At the PBEsol level, the (11-20) La5As4Bi surface (R-3m, rhombohedral) (film thickness 4.4 Å) shows an electron affinity of 2.75 eV. At the HSE06 level, Pr2S2Te (I4/mmm, tetragonal) shows a computed energy gap of 1.53 eV. At the LDA level, the point defect P(N) in calcium nitride (Ca2N) (R-3m, rhombohedral) (1-in-16 replacement) shows a substitutional energy of 1.09 eV. According to r2SCAN+D3(BJ), the neutral point defect H(i) in Ti4HfSe8Te2 (P-3m1, trigonal) (supercell size: 45 atoms, reference: pure elements) has a defect formation enthalpy ΔHf of 0.44 eV. At the vdW-DF-C09 level, thallium indium chloride (TlInCl6) (C2, monoclinic) shows a Hill shear modulus of 8.60 GPa, an isotropic Young's modulus in the Voigt–Reuss–Hill (VRH) scheme of 22.29 GPa, a highest zone-center phonon frequency of the computed cell of 267.8 cm-1 and a Hill-averaged Poisson ratio of 0.295. According to LDA, the point defect F(Cl) in a sheet of OsO2Cl2 (1-in-8 replacement) (remark: doubtful) has a total spin magnetic moment of the cell of 0.001 μ_B and a largest on-site spin moment of 0.002 μ_B. At the PET-OMat-S (machine-learned potential) level, the (11-20) surface of BaCaIrGa intermetallic (R3m, rhombohedral) (film thickness 6.5 Å) shows a surface energy γ of 0.53 J/m². At the PBEsol level, the point defect C(N) in SnTi4SiN2 (P-6m2, hexagonal) (1-in-8 replacement) shows a density of states within about 0.4 eV of the Fermi energy of 0.541 states/eV per atom. At the LDA level, Sb substituting for Te (site 1 of 3) in MgCdSTe (P3m1) (1 in 12) (remark: doubtful: the moment doesn't fit the electron count, so bands are partly filled on this k-mesh) shows a total spin magnetic moment of the cell of 0.511 μ_B and a largest on-site spin moment of 0.103 μ_B. According to HSE06, NbNiPt intermetallic (Pmmn, orthorhombic) (remark: doubtful: it includes the strain energy of another functional's geometry) has a formation energy per atom of -0.53 eV atom⁻¹. According to r²SCAN, Pb substituting for Al in Ti2Co4GaAl (P4/mmm) (1 in 4) has a density of states within about 0.4 eV of the Fermi energy of 0.367 states/eV per atom, a spin polarization P close to the Fermi level of 63.08 %, a total spin magnetic moment of the cell of 9.03 μ_B and a largest on-site spin moment of 1.003 μ_B. At the HSE06 level, the (100) surface of Mg3Ru intermetallic (I4/mmm, tetragonal) (film thickness 4.1 Å) shows a WF of 3.20 eV. At the r²SCAN level, BaCaAs2 (P-62m) shows a formation energy per atom of -1.27 eV atom⁻¹. According to optPBE-vdW, the (001) surface of hafnium titanium germanide (HfTiGe) (I4/mmm, tetragonal) (film thickness 22.1 Å) has a density of states within about 0.2 eV of the Fermi energy of 0.951 states/eV per atom. According to r²SCAN, the neutral point defect W(Mo) (next to 1 Ge and 9 Si) in Mo2W2GeSi7 (P4mm, tetragonal) (48-atom supercell) has a density of states within about 0.4 eV of the Fermi energy of 0.114 states/eV per atom. At the HSE06 level, Zr2AuAg intermetallic (I4/mmm, tetragonal) (remark: doubtful: it includes the strain energy of another functional's geometry) shows a formation energy per atom of -0.21 eV atom⁻¹. According to PBEsol, the (11-20) surface of CoPd3 intermetallic (R-3m, rhombohedral) (film thickness 8.1 Å) has an average distance from each atom to its closest neighbor of 2.517 Å, a slab thickness between the outermost nuclei of 6.714 Å and a shortest nearest-neighbor distance of 2.339 Å. At the HSE06 level, the (001) surface of Mg3RhGa2 intermetallic (Immm, orthorhombic) (film thickness 7.7 Å) shows a WF of 3.65 eV. According to r²SCAN, the (100) surface of Pt4Ni3Ga (I4/mmm) (5.8 Å film) (remark: doubtful) has a WF of 5.09 eV. According to HSE06, In2AgPSe2 (I-4m2, tetragonal) has a computed energy gap of 0.86 eV. According to PET-OMat-S (machine-learned potential), LaY4Au5 (P4/mmm) has a C44 of 25.05 GPa, a Hill-averaged Poisson ratio of 0.355, a longitudinal wave speed cL in a polycrystal of 3.313 km s⁻¹, an isotropic aggregate VS of 1.570 km s⁻¹ and a Debye temperature from elastic constants of 182.1 K. At the HSE06 level, a (110) film of LaYInGa (about 8 Å thick) shows a computed energy gap of 0.00 eV. According to MS-PBEl, FeSrCaBaO6 (I-4, tetragonal) (remark: doubtful: it includes the strain energy of another functional's geometry) has an excess enthalpy over a mechanical mixture of I4/m Ba2SrFeO6 and I4/m Ca2SrFeO6 of 22.97 meV per atom. According to LDA, the point defect Cu(Co) in CoLi2GeS4 (Pc, monoclinic) (1-in-4 replacement) has a total spin magnetic moment of the cell of 9.998 μ_B and a largest on-site spin moment of 2.208 μ_B.